* hexagonal tungsten carbide, under biaxial strain of -1.5% in the (11-20) plane: HSEsol computed electronic band gap 0.00 eV; vs experiment: unstrained WC (P-6m2): band gap 0 eV (a metal, no gap)
* hafnium zirconium vanadium nitride Hf₂ZrVN₄ in Pmmm, at 9 gigapascals: MACE-MPA-0 (machine-learned potential) volume per atom 10.9 Å^3/atom
* CsNbO3 in R3m: vdW-DF-cx (remark: without LO-TO splitting) top zone-centre optical mode 605 cm-1
* SrCd5Se6 in C2/m: HSE12 computed electronic band gap 1.64 eV
* LiTiCoSn in F-43m: DFT (LDA) bulk modulus B0 146 GPa
* Sn₆GeSi₅ in P3m1: GFN1-xTB (tight binding) (remark: without LO-TO splitting) top zone-centre optical mode 426 cm-1
* Sr-Mg-Ag compound SrMgAg₅ in I-4m2: hybrid DFT (HSE06) bulk modulus B0 56 GPa
* Ta-W-Co compound TaWCo₆ in Pmm2, under biaxial strain of +1% in the (001) plane: DFT (PBEsol) average DOS within approximately ±0.2 eV of the Fermi level 0.931 states/eV per atom, spin polarisation of the electronic states near the Fermi level -2.34 %, largest on-site spin moment 0.668 Bohr magnetons, total energy per atom referenced to zero strain 3.316 meV per atom, half-trace of the in-plane stress tensor (compression negative) 4.718 GPa
* Co9ZnGa2 in P4/mmm: GAM magnetic moment 1.17 μB/atom
* ErB₂C in Pmma: DFT (PBEsol) magnetic moment 0.62 μB/atom
* Sn₂SeTe, ultrathin sheet: DFT (r2SCAN) direction-averaged hole mass mh (harmonic mean) 0.226 m₀
* carbon diselenide (CSe₂) in Pnma: rev-vdW-DF2 average electron effective mass 1.21 m₀
* dihafnium nitride (Hf₂N) in I4₁/amd, [110] axis strained uniaxially by +1.6%: PET-OMat-S (machine-learned potential) volume per atom 15.8 Å^3/atom
* ZrCuAl in Imma: r2SCAN+rVV10 average DOS within approximately ±0.2 eV of the Fermi level 0.517 states/eV per atom, spin polarisation of the electronic states near the Fermi level -4.94 %, largest on-site spin moment 0.711 Bohr magnetons
* diiron carbide (Fe₂C) in I4/mcm: BEEF-vdW volume per atom 8.9 Å^3/atom
* C₄H₁₁NO₂S in Pmn2₁, shear strain of +3.38% between the [100] and [001] directions: r2SCAN+D3(BJ)-ATM direction-averaged hole mass mh (harmonic mean) 1.509 m₀, total energy per atom referenced to zero strain 0.432 meV per atom, shear stress 0.482 GPa
* TaSnSi4CGe5 in R3: DFT (PBEsol) volume per atom 19.0 Å^3/atom
* Cd3BeSe4 in R3m: rVV10 computed electronic band gap 0.61 eV
* cadmium beryllium sulfide Cd₂Be₃S₅ in I-4m2: revTPSS average electron effective mass 0.25 m₀
* strontium molybdate (SrMoO₄) in I4₁/amd: TASK average electron effective mass 1.57 m₀
* RhC₄N₂H₄Br₂ in Cmmm: rVV10 (remark: without LO-TO splitting) top zone-centre optical mode 3178 cm-1
* strontium ruthenium iron oxide Sr₃RuFe₂O₉ in P-3m1, (11-20) biaxial strain, ε∥ = +1%, ε⊥ = 0: hybrid DFT (HSE06) largest on-site spin moment 3.971 Bohr magnetons
* Ga₂TeSe₂ in P1, under biaxial strain of -2.4% in the (001) plane: DFT (PBEsol) (remark: doubtful) average electron effective mass 0.13 m₀
* strontium peroxide (SrO₂) in Pnma, under biaxial strain of +0.5% in the (010) plane: HLE17 direction-averaged hole mass mh (harmonic mean) 1.977 m₀